Crystal, System, Theory, Remark, "kiz (Maxwellian, Te = 2 eV) [m³/s]", "kiz (Maxwellian, Te = 3 eV) [m³/s]", "kiz (Maxwellian, Te = 5 eV) [m³/s]", "kiz (Maxwellian, Te = 10 eV) [m³/s]"
gaseous ScCl2(SMe), name: dichloro(methanethiolato)scandium, binary-encounter-Bethe (BEB) theory on Hartree-Fock orbitals with an ωB97M-V threshold, not checked against measurements; Hartree-Fock's electronic state may differ from DFT's, 4.1e-16, 3.4e-15, 2.3e-14, 1.2e-13
gaseous RhHCl2, name: dichlorohydridorhodium, binary-encounter-Bethe (BEB) theory on Hartree-Fock orbitals with an ωB97M-V threshold, not checked against measurements; Hartree-Fock's electronic state may differ from DFT's; a ground state's spin is unsure, 1.8e-16, 1.8e-15, 1.3e-14, 7.3e-14
gaseous Ni(OMe), name: methoxonickel, binary-encounter-Bethe (BEB) theory on Hartree-Fock orbitals with an ωB97M-V threshold, not checked against measurements; Hartree-Fock's electronic state may differ from DFT's, 4.2e-16, 2.4e-15, 1.2e-14, 5.6e-14
gaseous Au(CO), name: carbonylgold, binary-encounter-Bethe (BEB) theory on Hartree-Fock orbitals with an ωB97M-V threshold, not checked against measurements; Hartree-Fock's electronic state may differ from DFT's, 4.4e-16, 2.5e-15, 1.3e-14, 6e-14
gaseous TiCpBr3, name: tribromo(cyclopentadienyl)titanium, binary-encounter-Bethe (BEB) theory on Hartree-Fock orbitals with an ωB97M-V threshold, not checked against measurements; Hartree-Fock's electronic state may differ from DFT's, 7.6e-16, 6e-15, 3.8e-14, 1.8e-13
gaseous MeOH, name: methanol, binary-encounter-Bethe (BEB) theory on Hartree-Fock orbitals with an ωB97M-V threshold, not checked against measurements, 5.8e-17, 5.7e-16, 4.5e-15, 2.7e-14
gaseous Hf(NH2)2, name: diamidohafnium, binary-encounter-Bethe (BEB) theory on Hartree-Fock orbitals with an ωB97M-V threshold, not checked against measurements; Hartree-Fock's electronic state may differ from DFT's; the spin-orbit correction may lower a closed shell slightly too much, 1.9e-15, 8.1e-15, 3.1e-14, 1.1e-13
gaseous Sn(nBu)Cl3, name: butyltrichlorotin, binary-encounter-Bethe (BEB) theory on Hartree-Fock orbitals with an ωB97M-V threshold, not checked against measurements, 2.9e-16, 3.1e-15, 2.5e-14, 1.4e-13
gaseous Al(SiH3)2, name: bis(silyl)aluminium, binary-encounter-Bethe (BEB) theory on Hartree-Fock orbitals with an ωB97M-V threshold, not checked against measurements, 1.1e-15, 6.1e-15, 3e-14, 1.2e-13
gaseous Ru(dmbd)(CO)2, "name: dicarbonyl(2,3-dimethylbutadiene)ruthenium", binary-encounter-Bethe (BEB) theory on Hartree-Fock orbitals with an ωB97M-V threshold, not checked against measurements; Hartree-Fock's electronic state may differ from DFT's, 8e-16, 5.3e-15, 3.1e-14, 1.6e-13
gaseous CoCp(CNMe), name: (cyclopentadienyl)(methyl isocyanide)cobalt, binary-encounter-Bethe (BEB) theory on Hartree-Fock orbitals with an ωB97M-V threshold, not checked against measurements; Hartree-Fock's electronic state may differ from DFT's, 1.2e-15, 6.5e-15, 3.1e-14, 1.4e-13
gaseous ZrCl3(OSiH3), name: trichloro(siloxo)zirconium, binary-encounter-Bethe (BEB) theory on Hartree-Fock orbitals with an ωB97M-V threshold, not checked against measurements; Hartree-Fock's electronic state may differ from DFT's, 1.9e-16, 2.3e-15, 1.9e-14, 1.1e-13
gaseous OCH3, name: methoxy radical, binary-encounter-Bethe (BEB) theory on Hartree-Fock orbitals with an ωB97M-V threshold, not checked against measurements, 3.8e-17, 4e-16, 3.4e-15, 2.2e-14
gaseous IrCp(C2H4)(CO), name: carbonyl(cyclopentadienyl)(ethylene)iridium, binary-encounter-Bethe (BEB) theory on Hartree-Fock orbitals with an ωB97M-V threshold, not checked against measurements; Hartree-Fock's electronic state may differ from DFT's, 9.7e-16, 6.1e-15, 3.4e-14, 1.7e-13
gaseous SiH2(NiPr2), name: (diisopropylamido)dihydridosilicon, binary-encounter-Bethe (BEB) theory on Hartree-Fock orbitals with an ωB97M-V threshold, not checked against measurements, 8.9e-16, 5.1e-15, 2.9e-14, 1.5e-13
gaseous AlMe2Cl, name: chlorodimethylaluminium (DMAC), binary-encounter-Bethe (BEB) theory on Hartree-Fock orbitals with an ωB97M-V threshold, not checked against measurements, 2.2e-16, 2.1e-15, 1.5e-14, 8.3e-14
gaseous RhCl(OH), name: chloro(hydroxo)rhodium, binary-encounter-Bethe (BEB) theory on Hartree-Fock orbitals with an ωB97M-V threshold, not checked against measurements; Hartree-Fock's electronic state may differ from DFT's, 2.2e-16, 1.9e-15, 1.2e-14, 6.5e-14
gaseous TiCpBr2, name: dibromo(cyclopentadienyl)titanium, binary-encounter-Bethe (BEB) theory on Hartree-Fock orbitals with an ωB97M-V threshold, not checked against measurements; Hartree-Fock's electronic state may differ from DFT's, 9.3e-16, 6.3e-15, 3.6e-14, 1.7e-13
gaseous InCl2(OCH2CF3), "name: dichloro(2,2,2-trifluoroethoxo)indium", binary-encounter-Bethe (BEB) theory on Hartree-Fock orbitals with an ωB97M-V threshold, not checked against measurements, 2.1e-16, 2.1e-15, 1.6e-14, 9.3e-14
gaseous Fe(O2CH), name: (formato)iron, binary-encounter-Bethe (BEB) theory on Hartree-Fock orbitals with an ωB97M-V threshold, not checked against measurements; Hartree-Fock's electronic state may differ from DFT's; a ground state's spin is unsure, 4.9e-16, 2.5e-15, 1.2e-14, 5.2e-14
gaseous LaH2(OH), name: dihydrido(hydroxo)lanthanum, binary-encounter-Bethe (BEB) theory on Hartree-Fock orbitals with an ωB97M-V threshold, not checked against measurements; Hartree-Fock's electronic state may differ from DFT's, 6.8e-16, 4.1e-15, 2e-14, 7.9e-14
gaseous SiCl3(NH2), name: aminotrichlorosilane, binary-encounter-Bethe (BEB) theory on Hartree-Fock orbitals with an ωB97M-V threshold, not checked against measurements, 1.8e-16, 1.9e-15, 1.5e-14, 8.9e-14
gaseous RhCp(CO)(SMe2), name: carbonyl(cyclopentadienyl)(dimethyl sulfide)rhodium, binary-encounter-Bethe (BEB) theory on Hartree-Fock orbitals with an ωB97M-V threshold, not checked against measurements; Hartree-Fock's electronic state may differ from DFT's, 1.6e-15, 8.6e-15, 4.4e-14, 2e-13
gaseous tBuBr, name: tert-butyl bromide, binary-encounter-Bethe (BEB) theory on Hartree-Fock orbitals with an ωB97M-V threshold, not checked against measurements, 3.9e-16, 3.1e-15, 2e-14, 1e-13
gaseous Si(OEt), name: ethoxosilicon, binary-encounter-Bethe (BEB) theory on Hartree-Fock orbitals with an ωB97M-V threshold, not checked against measurements, 1.1e-15, 5e-15, 2.1e-14, 8.5e-14
gaseous SiH2(NEt2)2, name: bis(diethylamino)silane (BDEAS), binary-encounter-Bethe (BEB) theory on Hartree-Fock orbitals with an ωB97M-V threshold, not checked against measurements, 7e-16, 5.2e-15, 3.4e-14, 1.9e-13
gaseous LaH3, name: lanthanum trihydride, binary-encounter-Bethe (BEB) theory on Hartree-Fock orbitals with an ωB97M-V threshold, not checked against measurements; Hartree-Fock's electronic state may differ from DFT's, 7.8e-16, 4.8e-15, 2.3e-14, 8.5e-14
gaseous FeH(CO)2, name: dicarbonylhydridoiron, binary-encounter-Bethe (BEB) theory on Hartree-Fock orbitals with an ωB97M-V threshold, not checked against measurements; Hartree-Fock's electronic state may differ from DFT's; a ground state's spin is unsure, 2.9e-16, 1.8e-15, 1e-14, 5.1e-14
gaseous SiCl2(OH2), name: aquadichlorosilicon, binary-encounter-Bethe (BEB) theory on Hartree-Fock orbitals with an ωB97M-V threshold, not checked against measurements, 3.7e-16, 2.8e-15, 1.7e-14, 8.5e-14
gaseous GaH(NH2)2, name: diamidohydridogallium, binary-encounter-Bethe (BEB) theory on Hartree-Fock orbitals with an ωB97M-V threshold, not checked against measurements, 2.6e-16, 1.9e-15, 1.2e-14, 5.9e-14
gaseous Mg(NHMe)2, name: bis(methylamido)magnesium, binary-encounter-Bethe (BEB) theory on Hartree-Fock orbitals with an ωB97M-V threshold, not checked against measurements, 8.9e-16, 5.1e-15, 2.5e-14, 1.1e-13
gaseous AsOBr3, name: tribromooxoarsenic, binary-encounter-Bethe (BEB) theory on Hartree-Fock orbitals with an ωB97M-V threshold, not checked against measurements, 3e-16, 2.8e-15, 2e-14, 1.1e-13